## YMnF7 (P21/c)
r²SCAN+U results
Y 4d electron count per atom (filled states): 0.9
Y 4d-band center vs. VBM (occupied states): -2.51 eV
Mn 3d electron count per atom (filled states): 4.5
Mn 3d-band center vs. VBM (occupied states): -3.50 eV
F 2p electron count per atom (filled states): 5.5
F 2p-band center vs. VBM (occupied states): -1.80 eV

## BiCa3P (C2/m)
r²SCAN+rVV10 shifted to the HSE06 gap results
refractive index for 589 nm light polarised parallel to the b-axis: 4.00
index of refraction at 589 nm approximately perpendicular to the bc-plane: 4.08
index of refraction at 589 nm for light polarized 7° from the c-axis: 4.22

## FeSn2Te2F2 (P-4m2)
r2SCAN results
formation energy from the elements: -0.95 eV per atom

## ScZrGe2 (P2/c)
r2SCAN results
real part ε_1 of the complex permittivity for 633 nm light: 4.0
imaginary part of the dielectric function at 633 nm: 20

## Sr6SbSe4 (Cmcm)
r²SCAN+rVV10 results
computed band gap: 0.00 eV

## Ni2Al5 (C2/c)
r2SCAN results
DOS(E_F): 0.27 per eV per atom

## PbFr2Cl6 (Fm-3m)
r²SCAN+rVV10 results
mean Fr Bader volume: 40.3 Å3
mean Pb Bader volume: 16.2 Å3
mean Cl Bader volume: 31.8 Å3

## K5O2I (Cmcm)
r²SCAN+rVV10 results
EFG tensor eigenvalue V_zz for O: -1.63 ×10²¹ V/m²
η of the EFG at O: 0.89
O NQCC (absolute value): 1.01 MHz
highest pure quadrupole resonance frequency of oxygen: 0.271 MHz
EFG tensor eigenvalue V_zz for I: 1.87 ×10²¹ V/m²
η of the EFG at I: 0.30

## LiRbSO4 (P21/c)
r2SCAN results
ΔE(VB1–VB2): 0.00 eV

## Sr2LaMg2In2 (R-3m)
r2SCAN results
bandwidth of hyperbolic dispersion: 0.00 eV
average interband ε₂ between 800 and 2500 nm: 30

## CoB4O7 (Cmcm)
HSE06 results
computed E_g (direct): 5.14 eV

## PtCu2O5 (C2/c)
HSE06 results
max. abs. magnetic moment per Cu atom (within atomic spheres): 1.01 Bohr magnetons
max. abs. magnetic moment per O atom (within atomic spheres): 0.43 Bohr magnetons

## MgBi2S4 (R-3m)
r²SCAN+rVV10 results
mean Mg Bader volume: 6.0 Å3
mean Bi Bader volume: 21.8 Å3
mean S Bader volume: 29.2 Å3

## C17H13FO2 (P-1)
r²SCAN+rVV10 results
conduction-band effective mass: 6.00 m_0

## TaTiCa2N4 (P2/m)
r2SCAN results
CIE 1976 lightness: 58
color coordinate a*: -7
CIELAB b*: -8
chroma C*: 11

## CsIrPbH6 (P3m1)
r2SCAN results
nearest-neighbour Ir–H distance: 1.65 Å
nearest-neighbour Pb–H distance: 2.42 Å
nearest-neighbour Cs–H distance: 3.00 Å